Computed values

At the DD-PBE0 level, a single N-for-O substitution in a low-density model of amorphous InGaZnO4 at 5.53 g/cm³ (O site, d(Zn–O) = 1.84, 1.87 Å and d(In–O) = 2.11 Å in the defect-free cell) (remark: a learned potential made the glass; not checked against measurements, and a related check on crystals missed; a single hole may be bound too weakly; one site in one model; may include the glass's own relaxation) shows a donor ionization energy (+1/0) of 1.16 eV, a transition level ε(0/-1) measured down from the CBM of 1.14 eV, a transition level ε(+1/0) measured from the VBM of 2.56 eV and an acceptor ionization energy (0/-1) of 2.58 eV.
At the r²SCAN+rVV10 with HSE06 band edges level, Cl_Se in ordered GeSe0.75S0.25 [P-1] (ordered alloy, Wyckoff site 2i with 3 Ge neighbors at an average distance of 2.56 Å, chemical potentials of the pure elements) (remark: not checked against measurements) shows a defect formation energy with EF halfway between the VBM and CBM of -0.16 eV and a defect charge state q (EF at midgap) of 1 e.
According to r²SCAN-D4//ωB97X-D3(BJ), the gas-phase ion-pair formation e⁻ + Mo(NtBu)2Cl → Mo(NtBu)2⁺ + Cl⁻ + e⁻ (remark: not checked against measurements) has a thermochemical threshold at 0 K of 7.38 eV.
At the r2SCAN level, the (Va_Si + Te_Si) complex in diamond cubic Si (spin-polarized, total moment 2 μB at charge state 0 and 1 μB at charge state -1) (remark: the spin is unsure) shows a configuration coordinate displacement ΔQ for the 0/-1 transition of 2.77 amu^½ Å and a max. atomic displacement, 0/-1 of 0.19 Å.